r2SCAN ΔSCF on r2SCAN+rVV10 geometries predicts that a surface Ni atom (bonded to 4 Si, and to Zr of the adsorbate; level with the adsorbate-free surface's top heavy atom) beside intact adsorbed ZrCp(NMe2)3 on clean NiSi(010) surface (indexed in Pnma with b as the shortest axis) (coverage 0.44 per nm²) (remark: its lab check passed, but had no case like this; the thin slab distorts; the surface is metastable, as it has a lower form; partly dissociated, with a bond stretched by over 18%; its calibration, in a metal, may not carry over) has a core-level Ni 2p3/2 binding energy (from the Fermi level, calibrated to one measured line) of 852.98 eV.
PBEsol ΔSCF on r2SCAN+rVV10 geometries predicts that a Ni atom (in C10H10Ni; bonded to 8 C) of reacted NiCp2 (turned into C11H13Ni (with CH3 from the slab, on Si)) on α-cristobalite SiO₂(101) surface with 2.4 OSi(CH3)3 and 2.4 OH groups per nm² (coverage 0.61 per nm²) (remark: its lab check passed, but had no case like this; one of several forms of this termination; its calibration, in a metal, may not carry over; other products may be lower; less sure for a transition metal in a compound) has a core-level Ni 2p3/2 binding energy (from the vacuum level of the adsorbate-free surface, calibrated to one measured line) of 858.40 eV.